Relaxed structures from a DFT study of O on P's site at the P core of the 90° Shockley partial in InP (F-43m)

They can include metastable forms and reference structures, such as a clean host or a free molecule. Learned potentials proposed many of the starting structures, and made any amorphous part.

The defect in the dipole's cell (In288OP287, charge -3), relaxed in r2SCAN:
576
Lattice="20.4103 -20.5032 0.021 22.9027 20.5032 -0.0398 0 0 16.707" pbc="T T T"
P 21.223 -17.524 0.015
In 23.617 -16.661 0.018
P 16.293 -14.083 0.013
P 23.513 -14.101 0.009
In 18.706 -13.234 0.013
P 11.416 -10.683 0.021
P 18.676 -10.672 0.01
In 21.09 -9.819 0.007
P 21.131 -7.26 0.007
P 28.284 -7.268 -0.002
In 8.945 -6.382 0.02
In 16.328 -6.396 0.001
In 23.544 -6.393 0.005
In 30.683 -6.416 0.01
P 37.664 -3.875 0.016
P 8.846 -3.824 0.022
P 16.478 -3.842 -0.002
P 23.687 -3.837 0.002
In 3.962 -2.989 0.012
In 18.927 -2.981 0.007
In 26.106 -2.956 0.007
P 19.365 -0.447 0.003
In 29.237 0.322 0.012
In 1.12 0.423 0.011
In 8.187 0.402 0.042
In 21.783 0.436 0.007
P 22.077 2.989 -0.002
P 36.913 2.973 -0.015
In 24.508 3.846 0.008
In 17.376 3.917 0
P 31.9 6.316 0.015
P 24.604 6.409 -0.002
P 17.435 6.46 0.002
In 27.036 7.237 0.008
In 34.313 7.227 -0.006
In 19.83 7.295 -0.006
P 12.64 9.81 -0.013
P 19.833 9.846 -0.005
P 27.054 9.806 -0.005
In 15.031 10.659 0.01
In 22.233 10.697 -0.011
In 29.477 10.653 0.005
P 14.989 13.202 0.041
P 29.438 13.223 -0.013
P 22.175 13.254 -0.017
In 17.364 14.081 -0.004
In 24.582 14.099 -0.02
P 24.453 16.656 -0.033
In 19.618 17.514 -0.027
In 33.016 -2.879 0.111
O 33.239 -0.756 0.134
P 3.546 -0.448 0.075
In 31.913 3.72 0.071
In 14.536 0.602 0.204
In 12.051 0.599 1.47
P 12.744 -3.726 1.934
In 12.664 -6.308 2.034
P 36.118 -0.443 2.011
P 11.424 3.043 2.02
In 6.759 3.901 2.038
In 13.785 3.952 2.05
In 9.07 7.301 2.032
P 17.631 -17.502 2.106
In 20.035 -16.651 2.108
P 19.919 -14.093 2.101
P 27.089 -14.056 2.071
In 15.052 -13.25 2.107
In 22.323 -13.24 2.098
P 15.046 -10.671 2.098
P 22.286 -10.683 2.093
P 29.452 -10.662 2.077
In 10.212 -9.788 2.117
In 17.469 -9.814 2.101
In 24.686 -9.815 2.093
In 31.856 -9.84 2.087
P 24.716 -7.266 2.09
P 31.829 -7.306 2.096
P 10.226 -7.194 2.105
P 17.517 -7.248 2.104
In 19.945 -6.395 2.099
In 27.119 -6.405 2.09
In 34.192 -6.399 2.123
P 27.221 -3.865 2.089
P 5.22 -3.83 2.113
P 20.1 -3.836 2.104
In 22.536 -2.961 2.094
In 29.61 -2.963 2.111
In 36.48 -2.967 2.099
In 7.64 -2.924 2.148
In 15.271 -2.929 2.062
P 30.373 -0.553 2.068
P 15.898 -0.441 2.119
P 22.982 -0.426 2.08
In 33.521 0.123 2.095
In 4.788 0.427 2.143
In 18.27 0.432 2.11
In 25.469 0.409 2.051
In 40.873 0.449 2.054
P 33.209 2.764 2.073
P 4.397 2.975 2.081
P 18.506 2.991 2.084
P 25.736 2.972 2.071
In 28.219 3.76 2.085
In 35.599 3.756 2.073
In 20.905 3.857 2.088
P 28.26 6.349 2.079
P 35.547 6.349 2.072
P 21.003 6.417 2.083
P 13.838 6.486 2.08
In 30.703 7.179 2.123
In 16.239 7.292 2.089
In 23.411 7.274 2.085
P 16.231 9.837 2.099
P 23.433 9.836 2.079
P 30.711 9.778 2.088
In 18.625 10.684 2.082
In 25.849 10.684 2.081
P 18.571 13.233 2.079
P 25.807 13.249 2.073
In 20.958 14.097 2.072
In 28.226 14.109 2.078
P 20.83 16.65 2.059
In 23.217 17.509 2.056
P 22.869 20.058 2.056
P 34.124 -3.857 2.185
P 7.242 -0.382 2.261
P 12.313 -0.424 3.858
In 11.636 -2.89 4.093
P 39.722 -0.421 4.14
In 37.281 0.439 4.076
P 14.922 2.977 4.12
P 7.878 3.105 4.149
In 10.267 3.948 4.119
P 10.259 6.489 4.121
In 19.628 17.532 4.145
P 21.233 -17.52 4.197
In 23.631 -16.661 4.195
P 16.296 -14.088 4.192
P 23.514 -14.106 4.186
In 18.709 -13.238 4.19
In 25.907 -13.242 4.177
P 11.418 -10.702 4.196
P 18.683 -10.677 4.184
P 25.86 -10.692 4.178
In 13.825 -9.78 4.177
In 21.096 -9.822 4.183
In 28.256 -9.844 4.171
P 21.142 -7.265 4.18
P 28.25 -7.311 4.179
P 13.852 -7.191 4.156
In 30.646 -6.483 4.192
In 16.301 -6.367 4.187
In 23.552 -6.39 4.178
In 9.024 -6.255 4.196
P 30.641 -3.982 4.199
P 37.682 -3.871 4.167
P 16.42 -3.802 4.194
P 23.699 -3.84 4.177
P 9.059 -3.645 4.205
In 3.934 -3.001 4.192
In 18.89 -2.962 4.18
In 26.119 -2.96 4.185
P 3.547 -0.454 4.186
P 19.349 -0.429 4.235
P 26.606 -0.445 4.153
In 29.158 0.286 4.162
In 1.141 0.43 4.172
In 14.71 0.402 4.195
In 21.787 0.433 4.172
P 29.42 2.882 4.171
P 22.095 2.988 4.165
P 36.89 2.987 4.168
In 31.945 3.551 4.204
In 17.311 3.843 4.162
In 24.531 3.839 4.156
In 39.299 3.852 4.157
P 31.919 6.213 4.183
P 17.404 6.404 4.172
P 24.621 6.409 4.161
In 27.053 7.248 4.157
In 34.303 7.202 4.161
In 12.654 7.314 4.165
In 19.803 7.26 4.169
P 19.819 9.817 4.167
P 27.081 9.827 4.16
P 12.636 9.85 4.164
In 15.028 10.696 4.177
In 22.218 10.678 4.167
In 29.509 10.696 4.167
P 14.981 13.24 4.185
P 22.165 13.236 4.161
P 29.507 13.287 4.158
In 17.367 14.089 4.162
In 24.569 14.086 4.159
P 24.433 16.643 4.15
In 32.959 -2.977 4.295
P 32.546 -0.503 4.349
In 8.36 0.585 4.392
In 10.846 0.589 5.659
P 36.243 -0.47 6.186
P 22.944 -0.441 6.249
In 25.378 0.428 6.202
In 40.885 0.441 6.232
P 11.435 3.039 6.179
P 25.717 2.983 6.244
In 20.897 3.84 6.246
In 28.19 3.8 6.227
In 13.824 3.868 6.222
P 13.834 6.424 6.232
P 28.248 6.377 6.246
In 30.7 7.174 6.243
In 9.069 7.289 6.223
In 23.412 7.257 6.248
P 30.71 9.775 6.248
In 25.846 10.665 6.246
P 18.571 13.219 6.243
P 25.797 13.229 6.244
In 20.956 14.096 6.248
In 28.215 14.083 6.24
P 20.83 16.651 6.237
In 23.218 17.515 6.243
P 22.903 20.07 6.241
P 17.618 -17.51 6.292
In 20.026 -16.658 6.288
P 19.913 -14.099 6.282
P 27.086 -14.066 6.279
In 15.057 -13.241 6.275
In 22.319 -13.245 6.277
P 15.045 -10.667 6.262
P 22.282 -10.687 6.273
P 29.451 -10.672 6.26
In 10.21 -9.794 6.278
In 17.469 -9.82 6.269
In 24.682 -9.815 6.263
In 31.851 -9.844 6.278
P 17.519 -7.259 6.26
P 24.711 -7.266 6.27
P 31.836 -7.314 6.281
P 10.223 -7.2 6.28
In 19.944 -6.404 6.263
In 27.116 -6.407 6.268
In 34.211 -6.44 6.313
In 12.66 -6.312 6.267
P 5.198 -3.863 6.27
P 27.223 -3.869 6.281
P 20.089 -3.849 6.256
P 12.731 -3.724 6.273
In 22.519 -2.976 6.253
In 36.499 -3.009 6.253
In 7.606 -2.934 6.27
In 15.236 -2.913 6.303
In 29.606 -2.935 6.273
P 30.249 -0.508 6.31
P 6.993 -0.443 6.324
In 4.625 0.418 6.312
In 18.112 0.438 6.308
P 4.385 2.978 6.27
P 18.483 2.985 6.254
In 35.62 3.793 6.275
In 6.757 3.888 6.266
P 20.999 6.404 6.254
P 35.552 6.372 6.256
In 16.223 7.279 6.254
P 16.223 9.83 6.258
P 23.43 9.821 6.251
In 18.622 10.67 6.252
P 34.155 -3.909 6.354
P 15.649 -0.375 6.418
In 33.775 0.288 6.43
P 33.222 2.849 6.368
P 10.575 -0.441 8.034
In 28.875 0.366 8.193
In 28.274 -9.811 8.345
P 13.881 -7.243 8.332
P 37.677 -3.919 8.338
P 16.468 -3.847 8.348
In 18.915 -2.985 8.35
In 26.061 -2.97 8.337
In 11.262 -2.913 8.265
P 19.352 -0.451 8.341
P 26.422 -0.435 8.345
P 39.757 -0.449 8.335
In 21.765 0.438 8.319
In 37.35 0.4 8.252
P 29.338 2.926 8.342
P 7.937 2.976 8.329
P 22.078 2.989 8.34
P 15.004 3.112 8.335
In 24.512 3.841 8.328
In 39.284 3.847 8.345
In 10.295 3.895 8.279
In 17.378 3.917 8.345
P 10.255 6.441 8.302
P 24.608 6.405 8.34
P 17.434 6.464 8.345
In 27.039 7.236 8.336
In 34.291 7.211 8.339
In 12.656 7.259 8.321
In 19.832 7.29 8.343
P 12.642 9.797 8.326
P 19.83 9.842 8.345
P 27.054 9.805 8.339
In 29.483 10.637 8.34
In 22.232 10.69 8.34
P 22.173 13.247 8.338
P 29.44 13.211 8.333
In 17.373 14.044 8.336
In 24.581 14.092 8.335
P 24.453 16.649 8.329
In 19.622 17.499 8.331
P 21.227 -17.525 8.379
In 23.619 -16.66 8.376
P 16.278 -14.094 8.371
P 23.515 -14.101 8.366
In 18.694 -13.243 8.369
In 25.897 -13.2 8.352
P 11.407 -10.695 8.374
P 18.667 -10.681 8.363
P 25.87 -10.654 8.353
In 13.828 -9.818 8.355
In 21.082 -9.827 8.36
P 21.119 -7.269 8.36
P 28.294 -7.268 8.354
In 8.944 -6.385 8.37
In 16.32 -6.402 8.353
In 23.529 -6.403 8.354
In 30.695 -6.421 8.366
P 30.758 -3.882 8.357
P 8.845 -3.826 8.373
P 23.651 -3.85 8.356
In 3.962 -2.994 8.371
P 3.555 -0.452 8.444
In 1.135 0.423 8.4
In 8.187 0.399 8.395
P 36.881 2.939 8.362
In 31.834 3.684 8.389
P 31.879 6.293 8.36
In 15.03 10.656 8.355
P 14.984 13.199 8.381
In 33.151 -3.059 8.54
In 14.543 0.599 8.551
P 33.896 -0.6 9.093
In 12.056 0.595 9.821
P 35.915 -0.624 10.115
P 12.743 -3.728 10.286
P 27.084 -14.066 10.424
P 22.279 -10.688 10.446
P 29.443 -10.686 10.429
In 31.854 -9.901 10.433
In 24.679 -9.82 10.444
P 31.833 -7.375 10.433
P 24.707 -7.27 10.44
In 19.925 -6.41 10.45
In 27.111 -6.415 10.434
In 12.662 -6.31 10.387
P 27.197 -3.866 10.424
In 36.48 -3.123 10.433
In 22.489 -2.973 10.44
In 29.601 -3.029 10.424
In 15.27 -2.93 10.416
P 29.907 -0.486 10.356
P 22.849 -0.429 10.45
In 40.842 0.437 10.444
In 25.271 0.454 10.414
P 4.4 2.969 10.436
P 11.427 3.039 10.371
P 18.508 2.99 10.432
P 25.688 2.993 10.436
In 35.512 3.687 10.426
In 28.159 3.813 10.43
In 6.76 3.892 10.392
In 13.789 3.947 10.401
In 20.909 3.852 10.437
P 35.495 6.296 10.423
P 21.005 6.414 10.435
P 28.235 6.385 10.44
P 13.84 6.48 10.431
In 9.066 7.281 10.384
In 16.242 7.284 10.438
In 23.415 7.267 10.432
P 16.23 9.83 10.448
P 23.434 9.831 10.431
P 30.706 9.782 10.439
In 18.626 10.675 10.438
In 25.851 10.677 10.43
P 18.568 13.224 10.438
P 25.808 13.242 10.426
In 20.956 14.087 10.429
In 28.228 14.1 10.426
P 20.827 16.642 10.422
In 23.215 17.503 10.416
P 22.846 20.052 10.431
P 17.627 -17.513 10.462
In 20.032 -16.655 10.465
P 19.91 -14.099 10.455
In 15.012 -13.286 10.457
In 22.315 -13.245 10.452
P 15.024 -10.7 10.451
In 10.209 -9.789 10.467
In 17.449 -9.835 10.453
P 17.499 -7.266 10.457
P 10.224 -7.195 10.458
In 34.211 -6.538 10.529
P 5.224 -3.837 10.467
P 20.064 -3.85 10.457
In 7.643 -2.928 10.502
P 15.901 -0.443 10.471
In 4.798 0.423 10.505
In 18.275 0.43 10.459
P 33.007 2.844 10.548
In 30.685 7.186 10.458
P 7.249 -0.386 10.618
P 34.141 -4.014 10.656
In 32.264 0.361 10.814
P 12.319 -0.424 12.212
In 11.639 -2.89 12.446
In 28.796 0.398 12.435
In 37.015 0.397 12.397
P 21.238 -17.526 12.546
In 23.633 -16.665 12.546
P 16.266 -14.118 12.54
P 23.507 -14.112 12.539
In 18.685 -13.258 12.541
In 25.901 -13.254 12.53
P 11.412 -10.702 12.549
P 18.667 -10.696 12.536
P 25.846 -10.706 12.53
In 28.244 -9.874 12.522
In 13.821 -9.785 12.531
In 21.08 -9.836 12.534
P 21.124 -7.278 12.531
P 28.228 -7.341 12.524
P 13.848 -7.196 12.51
In 30.643 -6.602 12.524
In 16.296 -6.372 12.542
In 23.532 -6.404 12.526
In 9.025 -6.254 12.549
P 30.596 -4.094 12.494
P 23.655 -3.851 12.522
P 37.67 -3.884 12.548
In 3.936 -3.005 12.545
In 18.878 -2.966 12.543
In 26.064 -2.985 12.507
P 3.545 -0.459 12.542
P 26.393 -0.44 12.512
P 39.533 -0.437 12.45
In 1.139 0.424 12.53
In 14.716 0.402 12.55
P 29.336 2.926 12.543
P 14.924 2.976 12.476
P 22.079 2.991 12.531
P 36.835 2.952 12.498
P 7.88 3.099 12.503
In 17.315 3.838 12.515
In 39.271 3.82 12.495
In 10.269 3.938 12.472
In 24.507 3.854 12.529
P 17.406 6.4 12.524
P 24.613 6.42 12.526
P 10.258 6.479 12.476
In 34.297 7.205 12.518
In 12.655 7.294 12.521
In 19.804 7.257 12.524
In 27.043 7.262 12.53
P 12.637 9.828 12.522
P 19.818 9.816 12.526
P 27.078 9.836 12.521
In 22.22 10.674 12.521
In 29.505 10.702 12.519
P 22.165 13.232 12.517
P 29.508 13.29 12.511
In 17.37 14.067 12.531
In 24.57 14.081 12.513
P 24.435 16.638 12.506
In 19.611 17.529 12.496
P 16.411 -3.807 12.551
P 9.063 -3.645 12.559
P 19.319 -0.431 12.607
In 21.744 0.441 12.572
P 31.877 6.298 12.579
In 15.04 10.641 12.551
P 15.002 13.177 12.593
In 32.894 -3.15 12.719
In 8.368 0.582 12.746
In 31.843 3.696 12.656
P 32.182 -0.679 13.285
In 10.851 0.587 14.014
P 30.183 -0.646 14.301
In 40.798 0.428 14.536
P 11.436 3.038 14.536
P 17.613 -17.517 14.619
In 20.024 -16.666 14.628
P 19.905 -14.106 14.629
P 27.084 -14.069 14.632
In 22.311 -13.253 14.627
In 15.053 -13.249 14.63
P 15.042 -10.673 14.614
P 22.273 -10.694 14.625
P 29.447 -10.68 14.614
In 31.852 -9.864 14.635
In 10.212 -9.787 14.636
In 17.467 -9.824 14.623
In 24.672 -9.828 14.616
P 17.518 -7.262 14.614
P 24.693 -7.278 14.617
P 31.829 -7.333 14.641
P 10.224 -7.195 14.635
In 19.943 -6.405 14.62
In 27.098 -6.442 14.615
In 12.661 -6.309 14.622
P 5.202 -3.862 14.623
P 27.151 -3.896 14.605
P 20.09 -3.85 14.615
P 12.731 -3.723 14.629
In 29.551 -3.128 14.564
In 22.519 -2.976 14.622
In 36.475 -3.027 14.633
In 7.61 -2.934 14.624
P 36.105 -0.485 14.598
P 22.938 -0.439 14.635
P 4.387 2.976 14.622
P 18.479 2.986 14.615
P 25.695 2.994 14.623
In 20.891 3.844 14.616
In 28.156 3.808 14.634
In 35.61 3.784 14.632
In 6.759 3.885 14.618
In 13.825 3.866 14.58
P 13.834 6.423 14.595
P 20.996 6.407 14.614
P 28.238 6.383 14.623
P 35.544 6.364 14.605
In 30.674 7.224 14.646
In 9.068 7.282 14.576
In 16.229 7.261 14.616
In 23.407 7.262 14.614
P 16.234 9.809 14.634
P 23.43 9.825 14.61
P 30.701 9.809 14.616
In 18.623 10.675 14.614
In 25.846 10.669 14.609
P 18.571 13.228 14.618
P 25.799 13.231 14.6
In 20.957 14.101 14.6
In 28.216 14.084 14.595
P 20.822 16.659 14.585
In 23.212 17.519 14.588
P 22.845 20.07 14.567
In 34.205 -6.47 14.691
In 15.236 -2.913 14.663
P 6.998 -0.443 14.676
In 4.632 0.417 14.661
In 18.103 0.439 14.684
In 25.362 0.444 14.651
P 33.21 2.828 14.739
P 34.138 -3.926 14.764
P 15.643 -0.374 14.781
In 33.696 0.276 15.061
P 10.575 -0.44 16.389
In 11.262 -2.911 16.621
P 26.669 -0.443 16.641
In 10.295 3.9 16.635
In 25.896 -13.201 16.705
P 25.868 -10.655 16.705
In 13.837 -9.809 16.709
In 28.272 -9.811 16.699
P 13.888 -7.235 16.685
P 30.687 -3.876 16.697
P 39.728 -0.437 16.666
In 37.31 0.425 16.67
P 29.428 2.909 16.675
P 7.937 2.979 16.684
P 15.001 3.113 16.693
In 39.312 3.858 16.682
P 10.256 6.446 16.658
In 12.654 7.27 16.681
